zirconium mononitride (Fm$\bar{3}$m, no. 225) by PBEsol + non-self-consistent spin-orbit coupling on rescaled r2SCAN geometries -> DOS_bulk(E$_F$) 0.324 states/(eV atom)
platinum silicide (Pnma, no. 62) by r2SCAN -> DOS_bulk(E$_F$) 0.222 states/(eV atom)
Co (Fm-3m) by r2SCAN on rescaled PBEsol geometries -> DOS_bulk(E$_F$) 0.623 states/(eV atom)
scandium trialuminide (Pm$\bar{3}$m, no. 221) by r2SCAN -> DOS_bulk(E$_F$) 0.291 states/(eV atom)
IrAl (Pm$\bar{3}$m, no. 221) by PBEsol + non-self-consistent spin-orbit coupling on rescaled r2SCAN geometries -> DOS_bulk(E$_F$) 0.198 states/(eV atom)
platinum (Fm$\bar{3}$m, no. 225) by PBEsol -> DOS_bulk(E$_F$) 2.00 states/(eV atom)
iridium monosilicide (Pnma, no. 62) by PBEsol on rescaled r2SCAN geometries -> DOS_bulk(E$_F$) 0.352 states/(eV atom)